Simulation summary

We ran r2SCAN+rVV10 on the reaction CH2* → CH* + H* (decomposition of an adsorbed fragment; the group's H moves to a surface Ge atom that is bonded to its site) bridging neighbouring atoms of two dimers in one row (Ge and Ge) on otherwise adsorbate-free Ge(001)-(2×1) (2.56 nm² cell) (remark: other bonds change too; the surface rearranged as it relaxed) and found that its length of the newly formed H-Ge bond in the product is 1.54 Å.